{"compound": "Ag2Cu5", "space_group": "I4/mmm", "method": "BLYP", "density of electronic states g(E) within roughly 0.2 eV on either side of the Fermi level [states/eV per atom]": 0.280}